Formula, Space group, Functional, Remark, Magnetic moment [μB/atom]
CaRuO5, P1, DFT-r2SCAN, the magnetic order is undecided, 0.05